Simulation summary

Crystal	Case	Theory	Remark	D_0 [eV]
dissociation of CH4 into CH3 and H in the gas phase	-	PBE0-D3(BJ)//ωB97X-D3(BJ)	not checked against measurements	4.33
dissociation of GaF2 into GaF and F in the gas phase	-	r²SCAN-D4//ωB97X-D3(BJ)	not checked against measurements	3.09
the gas-phase dissociation TiCpF → TiF + Cp	-	PBE0-D3(BJ)//ωB97X-D3(BJ)	not checked against measurements	4.33
the gas-phase dissociation InF3(C2H4) → InF2(C2H4) + F	-	CCSD(T)//ωB97X-D3(BJ)	not checked against measurements	4.76
the gas-phase dissociation NO → N + O	-	r²SCAN-D4//ωB97X-D3(BJ)	not checked against measurements	6.46
gas-phase dissociation GaMe2(NHtBu) → GaMe2 + NHtBu	-	B2GP-PLYP-D3(BJ)//ωB97X-D3(BJ)	not checked against measurements	3.76
gas-phase dissociation AcOMe → CH3OCO + CH3	parent molecule: methyl acetate	B2GP-PLYP-D3(BJ)//ωB97X-D3(BJ)	not checked against measurements	3.93
the gas-phase dissociation CaF2 → CaF + F	-	ωB97M-V//ωB97X-D3(BJ)	not checked against measurements	6.04
the gas-phase dissociation BHCl2 → BHCl + Cl	-	CCSD(T)//ωB97X-D3(BJ)	not checked against measurements	5.18
gas-phase dissociation GaHMeCl → GaMeCl + H	-	CCSD(T)//ωB97X-D3(BJ)	not checked against measurements	3.36
the gas-phase dissociation InF2I → InFI + F	-	CCSD(T)//ωB97X-D3(BJ)	not checked against measurements	4.48
the gas-phase dissociation NiF → Ni + F	-	PBE0-D3(BJ)//ωB97X-D3(BJ)	not checked against measurements	4.15